Calculated properties

We ran B3LYP-D4/C-PCM on OH⁻ attack on a Si(OSiH3)F2-OSiH3 cluster representing SiO2 with Si–O bond rupture in aqueous medium (associative pathway, 6 additional explicit waters, etchant concentration 1 mol/L) (remark: this method missed its lab check) and found that its ΔG(lower → upper point) at T = 25 °C using the barrier-determining pair from ωB97M-V is 70.5 kJ/mol.
When H3PO4-assisted hydrolysis of the Si–Ge bond in the SiGe cluster model SiH(GeH3)2-GeH3 in aqueous solution (3 additional explicit water molecules, 1 M etchant, direct pathway without adduct formation) is calculated with B3LYP-D4/C-PCM (remark: this method missed its lab check; ωB97M-V's barriers for Ge and SiGe are far above those from measured etch rates), the ΔG(lower → upper point) at T = 25 °C using the barrier-determining pair from ωB97M-V is 145.9 kJ/mol.
We ran B3LYP-D4/C-PCM on scission of the Sn-O linkage in Sn(OH)3-OZn(OH)(H2O)2, a cluster model for an oxide containing In, Ga, Zn or Sn such as IGZO or ITO, by HF in water (3 additional explicit water molecules, 1 M etchant, pathway in which the metal first binds the incoming group) (remark: this method missed its lab check; the metal has fewer neighbors than in many solids, so may react far more easily than its film; the metal may hold too few waters; ωB97M-V's barriers on metals are below measured ones; forms with a further bridge, which can be much lower, were left out) and found that its ΔG(lower → upper point) at T = 25 °C using the barrier-determining pair from ωB97M-V is 60.1 kJ/mol.
We ran B3LYP-D4/C-PCM on N(CH3)4⁺-assisted Ge–Si cleavage by aqueous OH⁻ in the GeH(SiH3)(OH)-SiH3 model of SiGe (reactants plus 3 explicit H2O, preformed etchant complex conc. 1 M, direct non-adduct route) (remark: this method missed its lab check; ωB97M-V's barriers for Ge and SiGe are far above those from measured etch rates) and found that its ΔG(lower → upper point) at T = 25 °C using the barrier-determining pair from ωB97M-V is 86.6 kJ/mol.
We ran B3LYP-D4/C-PCM on Ta–O bond cleavage in TaO(OH)2-OTaO(OH)2 (a cluster model of Ta2O5) by H3PO4 in aqueous solution (2 additional explicit water molecules, 1 M etchant, pathway in which the metal first binds the incoming group) (remark: this method missed its lab check; a lower path may exist; the metal has fewer neighbors than in many solids, so may react far more easily than its film; the metal may hold too few waters; ωB97M-V's barriers on metals are below measured ones; forms with a further bridge, which can be much lower, were left out) and found that its ΔG(lower → upper point) at T = 25 °C using the barrier-determining pair from ωB97M-V is 67.2 kJ/mol.
When the Si-H bond cleavage of cluster Si(CH3)3-H (H-rich SiC or SiCO model) by HF2⁻(aq) (3 additional explicit water molecules, 1 M etchant, direct pathway without adduct formation) is calculated with B3LYP-D4/C-PCM (remark: this method missed its lab check), the ΔG(lower → upper point) at T = 25 °C using the barrier-determining pair from ωB97M-V is 113.7 kJ/mol.
When solution-phase oxidation of the Si-Si linkage of Si(OH)3-Si(SiH3)(GeH3)2 (a molecular cluster representing SiGe) by CH3C(O)OOH in water (3 more waters included explicitly, 1 mol dm⁻³ etchant, oxidation proceeds stepwise) is calculated with B3LYP-D4/C-PCM (remark: this method missed its lab check), the ΔG(lower → upper point) at T = 25 °C using the barrier-determining pair from ωB97M-V is 72.6 kJ/mol.
We ran B3LYP-D4/C-PCM on the aqueous cleavage of the Si-Si bond of SiF3-SiH2CH3 (a cluster model of carbon-doped silicon) by F⁻ (associative pathway, 3 additional explicit waters, etchant concentration 1 mol/L) (remark: this method missed its lab check) and found that its ΔG(lower → upper point) at T = 25 °C using the barrier-determining pair from ωB97M-V is 116.1 kJ/mol.
We ran B3LYP-D4/C-PCM on Ga–N bond cleavage in GaCl2(H2O)-NHGa(OH)2(H2O) (a cluster model of GaN) by H3PO4 in aqueous solution (3 additional explicit water molecules, 1 M etchant, pathway in which the metal first binds the incoming group) (remark: this method missed its lab check; the metal has fewer neighbors than in many solids, so may react far more easily than its film; the metal may hold too few waters; ωB97M-V's barriers on metals are below measured ones; forms with a further bridge, which can be much lower, were left out) and found that its ΔG(lower → upper point) at T = 25 °C using the barrier-determining pair from ωB97M-V is 75.8 kJ/mol.